Simulation summary

| crystal | symmetry | system | method | density of states within about 0.2 eV of the Fermi level [states/eV per atom] |
|---|---|---|---|---|
| monoclinic lithium copper oxide Li₂CuO₂ | C2/c, monoclinic | -1.5% [100] uniaxial strain, lateral dimensions fixed | WC | 0.586 |